According to r2SCAN+rVV10, C10H8CdN2O2S2 (space group P21/c) has a hole effective mass along b of 1.8 m_e and an effective hole mass along a direction tilted 2° from the c axis of 13 m_e.
According to DFT (r2SCAN), TiAuZn (space group P63/mmc) has a C11 of 262 GPa, a C12 of 114 GPa, a C13 of 86.8 GPa, a C33 of 153 GPa and a C44 of 32.0 GPa.